PET-OMAD-S (machine-learned potential) gives ordered Ge0.75Sn0.25 (space group P-4m2, #115) (-1.2% [110] uniaxial strain) a volume of 25.5 Å³/atom.

DFT-PBE gives Ta5NbN3 (space group Cm) (-1% biaxial strain in the (001) plane) a density of states within about 0.2 eV of the Fermi level of 0.364 states/eV per atom, an energy relative to the unstrained cell of 3.777 meV/atom and a mean in-plane stress, positive in tension of -4.689 GPa.

DFT-PBEsol predicts that ordered W0.75Mo0.25O3 (space group P4mm, #99) (P = 4 GPa) has a lattice constant a of 7.487 Å, a lattice constant c of 3.889 Å, a density of 6.394 g/cm³ and a mean distance to the nearest neighbour of 1.822 Å.

SCAN predicts that a sheet of TaTe2 has a density of states within about 0.2 eV of the Fermi level of 0.657 states/eV per atom.

DFT-PBEsol gives NbWAl10 (space group P312, #149) (under biaxial strain of +0.75% in the (0001) plane) (remark: doubtful) a density of states within about 0.4 eV of the Fermi level of 0.309 states/eV per atom.

vdW-DF-cx gives MgSc (space group Pm-3m, #221) a calculated band gap of 0.00 eV.

DFT-PBEsol gives W5Mo2N7 (space group P-6m2, #187) (-2% [0001] uniaxial strain) a density of states within about 0.4 eV of the Fermi level of 0.509 states/eV per atom, an energy relative to the unstrained cell of 7.043 meV/atom and a uniaxial stress, positive in tension of -11.59 GPa.

PBE+U gives FeP2F12 (space group I-42d, #122) a volume of 13.5 Å³/atom.